Computed values

1. clean (0001) surface of ruthenium, C atom (bonded to H, O and 2 C; one of 4 alike) of intact adsorbed Ti(OiPr)4, coverage 0.63 per nm²: r2SCAN ΔSCF on r2SCAN+rVV10 geometries (remark: not checked against measurements) core-level C 1s binding-energy shift (relative to C bonded to H, O and 2 C in gaseous Ti(OiPr)4, after adding the adsorbate-free surface's work function) -0.52 eV, initial-state part of the C 1s shift (relative to C bonded to H, O and 2 C in gaseous Ti(OiPr)4, after adding the adsorbate-free surface's work function) 1.96 eV, final-state (screening) part of the C 1s shift (relative to C bonded to H, O and 2 C in gaseous Ti(OiPr)4, after adding the adsorbate-free surface's work function) -2.48 eV
2. near-interface Zn_Si in an a-SiO₂/a-InGaZnO₄ stack, 1.0 Å into the amorphous SiO2 from interface 1, at a site bonded to 4 O: DFT-HSE06 (remark: one site in one model; shallow levels aren't counted; includes a wider rearrangement of the stack) stable charge state q at EF = EV (amorphous InGaZnO₄) 2 e, defect charge state with the Fermi level at the conduction band edge of amorphous InGaZnO₄ -2 e
3. P63mc phase of AlN incorporating 1.3×10²¹ O atoms per cm³ in place of 2.78% of its N atoms, periodic array of neutral dopants, at the undoped r2SCAN lattice, no spin-orbit coupling: TASK on r2SCAN geometries (remark: the same calculation in HSE06 missed its lab check; the sampled k-points may miss some valleys) blue shift of the absorption edge of the undoped host at the same electron concentration in jellium 0.867 eV, conductivity effective mass of the undoped host with an equal electron concentration in jellium 0.493 mₑ, unscreened plasma frequency of the undoped host with the same number of electrons in a jellium background 1.93 eV
4. ordered Ga₀.₅Al₀.₅Sb (space group P-4m2, no. 115), chromium-on-aluminum substitution (Cr_Al), an ordered alloy: DD-RSH-CAM (remark: this method missed its lab check) most positive stable charge state 0.00 e, lowest thermodynamically stable charge state -1 e
5. amorphous In-Zn-O with In:Zn = 1:1, O atom (bonded to 1 In and 2 Zn; 3.82 Å from the defect) at an O vacancy holding two H (charge +2; as one H on metal and a hydroxyl; the missing O was bonded to 3 In and 1 Zn; nearest metals Zn at 1.8 Å, In at 2.2 Å, In at 2.3 Å, In at 2.8 Å and In at 3.0 Å): DFT-r2SCAN (remark: not checked against measurements; a learned potential made the glass; without the cell's charged background, about 0.2 eV higher per unit of positive charge; with the core hole its sign may differ) O 1s binding energy shift without final-state effects, relative to the O average in the defect-free film 0.12 eV, O 1s binding energy shift in the initial-state approximation, relative to the same atom without the defect 0.15 eV
6. beta-silicon nitride, carbon-carbon pair (C_Si–C_Si), net spin 0 μB at charge 0 and 1 μB at charge -1, in a metastable form at charge -1: DFT-HSE06 (remark: one charge is never the lowest (negative U); the pair isn't bound at some charges; such values missed their lab check) reorganisation energy λ for q = 0, starting at the q = -1 equilibrium geometry 1.09 eV, Huang–Rhys factor in charge state 0, starting from the geometry of charge state -1 12, effective phonon energy ħΩ in charge state 0, along the 0/-1 configuration coordinate 89 meV, reorganisation energy λ for q = -1, starting at the q = 0 equilibrium geometry 0.78 eV, Huang–Rhys factor in charge state -1, starting from the geometry of charge state 0 9.1, effective phonon energy ħΩ in charge state -1, along the 0/-1 configuration coordinate 76 meV
7. Mg substituting for Rh at the Σ5 (310)[001] symmetric tilt grain boundary in CsCl-type RhAl, one solute atom per 0.84 nm²: DFT-r2SCAN (remark: not checked against measurements) minimum segregation energy over all sites, relative to a substitutional site in bulk RhAl (negative if bound) -1.66 eV
8. reaction Si₂Cl₆* → SiCl₂SiCl₃* + Cl* on Si-terminated Mo₃Si(110) precovered with 3.0 PF₃ per nm², 1.35 nm² cell: harmonic transition-state theory on rev-vdW-DF2 (remark: this method missed its lab check on clean surfaces' barriers; the layer rearranges into a higher form than its reference, and a lower one may exist; may be too fast, as any rise to the separated fragments isn't counted) lg(k_fwd/s⁻¹) at 200 °C 7.9, lg(k_fwd/s⁻¹) at 300 °C 8.5, lg(k_fwd/s⁻¹) at 400 °C 9.0
9. reaction AlH2(dmap)* → AlH2* + dmap* on Al/Cu-terminated θ-CuAl2(101), dmap: 1-dimethylamino-2-propoxide: rev-vdW-DF2 (remark: this method missed its lab check; the barrier may be far too high, as the path may not begin at the reactant's lowest pose; DFT didn't follow the whole path) Ea,app (from the gas-phase reactant) -0.76 eV
10. amorphous Ga-Zn-O with Ga:Zn = 2:1, Ga atom (with a share of the trapped electrons; neighbours O at 1.94, 1.94 and 2.23 Å; H at 1.76 Å; nearest metal Ga at 2.50 Å; 1.74 Å from the defect) at an O vacancy with one H 3.0 Å away (charge -1; as H on metal; the missing O was bonded to 2 Ga and 2 Zn; the metals nearest to the vacant site are Ga at 1.1 Å, Ga at 1.7 Å, Zn at 2.5 Å, Ga at 3.2 Å and Zn at 3.4 Å): LAK on r2SCAN geometries (remark: such values missed their lab check; a learned potential made the glass; metals trap two of the electrons; includes a lasting rearrangement of the glass; the sign means little, as η is near 1) ⁷¹Ga quadrupolar coupling constant C_Q -19.1 MHz, EFG tensor asymmetry 0.83
11. ordered Hf₀.₅Zr₀.₅O₂ (space group Pc, no. 7), scandium-lanthanum pair (Sc_Hf–La_Zr), polar orthorhombic phase, Hf and Zr in alternate (001) planes, charge -1, spin 1/2, about C1 symmetry, nucleus: O with 2 Zr at 2.04 to 2.17 Å and 1 Hf at 2.14 Å, 4.64 Å from the atom with the most spin: DFT-HSE06 (remark: this charge is never the stable one) smallest-magnitude principal value of the ¹⁷O hyperfine tensor 0.37 MHz, ¹⁷O principal hyperfine coupling constant (middle by magnitude) 0.51 MHz, ¹⁷O principal hyperfine coupling constant (largest in magnitude) -7.97 MHz, core-polarization contribution to the ¹⁷O isotropic hyperfine coupling constant 2.25 MHz
12. Ti₂AlN (space group P6₃/mmc, no. 194), rhenium diffusion via vacancies, on Al's site, paired with a vacancy of Al: PBEsol on r2SCAN geometries (remark: the same calculation in r2SCAN missed its lab check; diffusion in real samples may be far faster) diffusion activation energy at the equilibrium vacancy concentration, bulk Al reference 4.24 eV